crystal; space group; case; functional; remark; result
tungsten rhenium oxide WReO₆; P4/mmm; +3% biaxial strain in the (110) plane, other dimensions held; PET-MAD-S 1.6 (machine-learned potential); -; "energy relative to the unstrained cell 38.62 meV/atom; mean in-plane stress, positive in tension 14.53 GPa"
copper scandium aluminum oxide Cu₂ScAlO₄; C2/m; -; PBE; -; formation energy -2.2 eV per atom
indium gallium aluminum selenide InGaAl₂Se₆; P3̄m1; -; PBEsol; -; volume 23 Å³ per atom
MgPb₃S₂Se₂; Cm; -; PBEsol; -; mean distance from the Pb site to its 4 nearest neighbours 2.953 Å
TlReS4; I41/amd; -; WC; -; hole mass (harmonic mean over directions) 0.776 m_e
yttrium niobium oxide YNbO₄; Cmmm; at 12 GPa; PBE; -; mean electron effective mass 0.82 electron masses
LiCa2Tl; Fm-3m; -; r2SCAN; -; "density of states within about 0.2 eV of the Fermi level 0.432 states/eV per atom; mean Fermi velocity 3.725 10⁵ m/s; shear modulus (Hill average) 22.27 GPa; Young's modulus (Hill average) 53.27 GPa; elastic constant C11 47.16 GPa; elastic constant C12 20.21 GPa"
Ca3SiSe; P3m1; -; PBEsol; -; volume 28 Å³ per atom
ScInC₃N₆; R3c; -; r2SCAN; -; volume 14 Å³ per atom
ordered Sn₀.₅Ge₀.₅S; P4/mmm; -; r2SCAN; -; formation energy -0.2 eV per atom
intermetallic Ni₆GaSn; P6̄m2; +1.2% biaxial strain in the (0001) plane; PBE; -; volume 12 Å³ per atom
CsScPBr; R3m; -; PBE; without LO-TO splitting; highest zone-center phonon frequency 286 cm⁻¹
GeScSbTe₄; -; two-dimensional (2D) nanosheet; PBE; doubtful; electron affinity 4.8 eV
CaTiPd4P4; C2/m; -; r2SCAN; -; "density 6.646 g/cm³; mean distance to the nearest neighbour 2.346 Å; lattice constant a 11.43 Å; lattice constant b 3.877 Å; lattice constant c 7.664 Å; β of the conventional cell 110.2 °"
LiLaAu4Ge4; P4mm; -; MACE-MPA-0 (machine-learned potential); -; formation energy -0.4 eV per atom
Si₈C₅Ge₃; Cm; -; PET-OMat-S (machine-learned potential); without LO-TO splitting; highest zone-center phonon frequency 781 cm⁻¹